DFT results

* orthorhombic RuCuCo [Pmm2]: PET-OMat-S (machine-learned potential) bulk modulus B 185 GPa
* rhombohedral ordered Sn0.5Ge1.5C3 [R3m]: LDA formation energy 1.0 eV/atom
* Mg2SnSe4 [I-42m]: GLLB-SC electron band mass 0.33 m_0
* rhombohedral LiCoC2O6 [R-3]: HSE lowest zone-centre optic mode frequency (negative when imaginary) 246.3 cm-1
* orthorhombic Lu2GaSi2 [Immm]: PET-OMat-S (machine-learned potential) bulk modulus B 90 GPa
* rhombohedral Mn2Ni3AlS8 [R-3m]: HISS magnetization M 0.5 μ_B/atom
* C2H9N4O4Sb [Cc]: HSE06+D3 V/N 10 Å3/atom
* monoclinic ordered Sn0.5Si0.5O2 [Cc]: SCAN V/N 16 Å3/atom
* cubic MnNi7 [Im-3m]: r²SCAN magnetization M 1.0 μ_B/atom
* trigonal PtCu5Al4 [P3m1], -3.6% isotropic strain within the (0001) plane: r²SCAN V/N 13 Å3/atom
* monoclinic HfZrSi2O8 [Cm]: GGA-PBEsol V/N 12 Å3/atom
* monoclinic BaCaSr2Zn2Bi4 [Cm], +3% isotropic strain within the (001) plane: B3PW91 theoretical Eg^dir 0.511 eV